First-principles data

Sb for Si in plane 1 (site 1, with 4 Si as neighbours) at a contact of amorphous Pt0.50Si0.50 on Si, sample 1 / a tunnelling model on r2SCAN (VASP, relaxed) / common logarithm of the specific contact resistance ρc in Ω·cm² -9.10
Sn substituting for Ge in plane 3 of the Si0.5Ge0.5/amorphous Ni0.50(Si,Ge)0.50 interface (site 4, coordinated by 4 Si, sample 2) / a tunnelling model on HSE06 + spin-orbit coupling / common logarithm of the specific contact resistance ρc in Ω·cm² -8.65
substitutional Sb on Ge site 3 of plane 4, with 3 Ge and 1 Si nearest neighbors, in sample 9 of an amorphous Ti0.50(Si,Ge)0.50 contact to Si0.5Ge0.5 / a tunnelling model on r2SCAN (VASP, relaxed, spin orbit: False) / common logarithm of the specific contact resistance ρc in Ω·cm² -9.50
P-on-Si defect in atomic layer 3 (site 3, next to 4 Si atoms) of the Si/amorphous Co0.50Si0.50 junction, sample 2 / a tunnelling model on r2SCAN (our DFT code, on VASP's structure) / common logarithm of the specific contact resistance ρc in Ω·cm² -9.37
Si-site Ga at the junction of amorphous Ti0.50Si0.50 with Si (sample no. 1, layer 2, site no. 4, local environment: 2 Ti, 4 Si) / a tunnelling model on r2SCAN (VASP, relaxed) / common logarithm of the specific contact resistance ρc in Ω·cm² -8.63
Ga_Si defect at film site 10 of Si/a-Ni0.50Si0.50 interface sample 3 (coordination environment: 7 Ni, 2 Si) / a tunnelling model on HSE06 + spin-orbit coupling / common logarithm of the specific contact resistance ρc in Ω·cm² -9.17
As-on-Si defect in atomic layer 3 (site 4, next to 4 Si atoms) of the Si/amorphous Ti0.50Si0.50 junction, sample 17 / a tunnelling model on r2SCAN (VASP, relaxed) / common logarithm of the specific contact resistance ρc in Ω·cm² -9.36
P for Si in plane 1 (site 2, with 2 Ti, 2 Ge and 1 Si as neighbours) at a contact of amorphous Ti0.50(Si,Ge)0.50 on Si0.5Ge0.5, sample 16 / a tunnelling model on r2SCAN (VASP, relaxed) / common logarithm of the specific contact resistance ρc in Ω·cm² -8.90
Si-site In at the junction of amorphous Ti0.50Si0.50 with Si (sample no. 11, layer 3, site no. 4, local environment: 1 Ti, 4 Si) / a tunnelling model on r2SCAN (VASP, relaxed, spin orbit: False) / common logarithm of the specific contact resistance ρc in Ω·cm² -8.98
S substituted for Ge in an amorphous Ti0.50(Si,Ge)0.50 contact layer on Si0.5Ge0.5 (wide sample 3, site 8, 4 Ti and 2 Ge neighbors) / a tunnelling model on r2SCAN (VASP, relaxed, force limit: 0.01) / common logarithm of the specific contact resistance ρc in Ω·cm² -8.98
Ga for Si in plane 4 (site 2, with 2 Ge and 2 Si as neighbours) at a contact of amorphous Ni0.50(Si,Ge)0.50 on Si0.5Ge0.5, sample 1 / a tunnelling model on r2SCAN (VASP, relaxed) / common logarithm of the specific contact resistance ρc in Ω·cm² -9.42
amorphous Ti0.50(Si,Ge)0.50 contact to Si0.5Ge0.5 with Ga replacing Ge at film site 13 (neighbors: 8 Ti + 1 Si, sample 3) / a tunnelling model on HSE06 + spin-orbit coupling / common logarithm of the specific contact resistance ρc in Ω·cm² -8.79